DFT results

At the DFT-PBEsol level, Mn2WCo3Pt3Ni3 [P-1] shows a K0 of 238 GPa.

According to DFT-r2SCAN, Li4NiZn3 [P4/mmm] (keeping the Mg4NiZn3 lattice) has an avg. NN distance rNN of 2.716 Å and an average distance from the Li site to its 14 nearest neighbors of 2.962 Å.

According to DFT (LDA), Sn2Pb2S2TeSe [Pm] (remark: without LO-TO splitting) has an ω_max(Γ) of 252 1/cm.

According to LAK, Hf3SiO8 [Immm] (remark: doubtful: it includes the strain energy of another functional's geometry) has a ΔEf of -3.54 eV/atom.

At the LAK level, NbAl [P2_1/m] shows an electronic DOS in a window of about ±0.2 eV centered on the Fermi energy of 0.454 states/eV per atom and a mean magnitude of the group velocity on the Fermi surface of 4.862 10⁵ m/s.

At the SevenNet-l3i5 (machine-learned potential) level, Al2NP [R3m] (at 2.5 GPa) shows a cell volume per atom of 14.4 Å^3/atom.

According to DSH, BiSbOS2 [Ima2] has a theoretical band gap of 1.47 eV.

According to mBJ, ordered Mg0.5Zn0.5Te [P-4m2] (superlattice period 4 + 4) has a theoretical band gap of 2.63 eV.

At the r2SCAN+rVV10 level, Ti2WAl [P4/mmm] shows an electronic DOS in a window of about ±0.2 eV centered on the Fermi energy of 0.549 states/eV per atom and a mean magnitude of the group velocity on the Fermi surface of 4.214 10⁵ m/s.

According to DFT-PBEsol, Ba2N2F [C2/c] (-1% biaxial strain in the (001) plane) has a cell volume per atom of 18.9 Å^3/atom.

At the PET-OMat-S (machine-learned potential) level, Au4Zn [I4/mmm] shows a ΔEf of -0.11 eV/atom.

According to r2SCAN+D3(BJ), Ti2Pt2S6TeSe [Cm] (keeping the Sn2Pt2S6TeSe lattice) has a theoretical band gap of 0.28 eV.

According to DFT-HSE06, SiC [P-6m2] (pressurized to 1 GPa) has a theoretical smallest direct gap of 2.750 eV. As measured, SiC (3C, F-43m) at ambient pressure has a smallest direct gap of 6.0 eV (298 K).

According to vdW-DF3-opt1, ScPt2Ag [I4/mmm] has an electronic DOS in a window of about ±0.2 eV centered on the Fermi energy of 0.350 states/eV per atom and a mean magnitude of the group velocity on the Fermi surface of 6.138 10⁵ m/s.

According to DFT-HSE06, B2 VRu [Pm-3m] has a ΔEf of -0.34 eV/atom.

At the PET-OMat-S (machine-learned potential) level, BaV2P2 [I4/mmm] shows a cell volume per atom of 20.0 Å^3/atom.

According to r2SCAN+rVV10, Sn4GeSeTe4 [R3m] has a ΔEf of -0.25 eV/atom.

At the r2SCAN+D3(BJ) level, HgPtCl6 [C2/m] (-3% uniaxial strain along [001]) (remark: without LO-TO splitting) shows an ω_max(Γ) of 340 1/cm.

According to BLYP, Li2GeTe3 [Imm2] has a theoretical band gap of 0.00 eV.

At the PET-OMat-S (machine-learned potential) level, Ir4P4Te3S [R3] shows an isotropic aggregate VS of 3.142 km s⁻¹ and a Debye temperature derived from elastic moduli of 396.0 K.

According to DFT-r2SCAN, Sr2MgGa7 [C222] has a ΔEf of -0.47 eV/atom.

At the PET-OMat-S (machine-learned potential) level, ZnAl4Sb4S [R3m] (+2.25% shear strain between [0001] and [1-100]) shows a lowest ω_opt(Γ) (< 0 if imaginary) of 35.58 1/cm.

According to DFT-r2SCAN, CdSiPBi [I2_12_12_1] (uniaxial [010] strain of -1.2%) (remark: without LO-TO splitting) has an ω_max(Γ) of 413 1/cm.

At the DFT-HSE06 level, Rb2PbSb2 [Ibam] shows a cell volume per atom of 45.6 Å^3/atom.